| Formula | Symmetry | System | Theory | Strain component in the direction normal to (0001) [%] |
|---|---|---|---|---|
| rhombohedral ordered In0.4Ga0.6As0.8Sb0.2 | No. 160 | +1% biaxial strain parallel to (0001) | r²SCAN | -0.490 |
| hexagonal Ti5In | No. 189 | +1% biaxial strain parallel to (0001) | r²SCAN | -0.626 |
| ZrS2 | P63mc | -3% biaxial strain in the (0001) plane | HSE06+D3 | 1.329 |
| MAX-phase Ta2GaC | - | +2.4% biaxial strain parallel to (0001) | r²SCAN | -2.325 |